{"formula": "F-covered monoclinic ZrO₂(-111), 18.0 F atoms/nm²", "case": "reaction Zr* + 4 F* + 2 H(Me2amd)(g) → Zr vacancy + ZrF2(Me2amd)2(g) + 2 HF(g) (Me2amd = N,N'-dimethylacetamidinate) at a top Zr atom (originally bonded to 6 F; already out on the surface, 6.4 Å from its lattice site), in a rebuilt form of the surface, 1.33 nm² cell", "xc": "rev-vdW-DF2//r2SCAN+rVV10", "remark": "r2SCAN+rVV10 missed its lab check on which materials etch; the last uptake includes an O atom's return to its site; the surface has many rebuilt forms, and lower ones may exist; the surface is metastable, as it has a lower form", "ΔE_rxn per atom removed (overall reaction) [eV]": 2.89}